Simulation summary

We ran DFT (r2SCAN) on an O vacancy with added NH near the interface of SiO2 on the polar faces of 4H-SiC (0.7 Å into the amorphous SiO2 from interface 2, the C face, (000-1), of 4H-SiC against SiO2) (remark: one site in one model; one charge is only metastable; its rebonding leaves an atom further out short of a bond; the same calculation in HSE06 missed its lab check) and found that its ε(0/-1) − E_VBM, 4H-SiC is 3.71 eV and its ε(0/-2) − E_VBM, 4H-SiC is 3.16 eV.